rev-vdW-DF2 predicts that Mg3Al2Si3O12 (Ia-3d) (remark: without LO-TO splitting) has a highest phonon wavenumber at q = 0 (without LO–TO splitting) of 1031 cm^-1.